Computed values

| Formula | Symmetry | Method | Remark | Enthalpy of formation [eV atom⁻¹] |
|---|---|---|---|---|
| MoPtSe₄ | C2/m | rev-vdW-DF2 | doubtful: it includes the strain energy of another functional's geometry | -0.26 |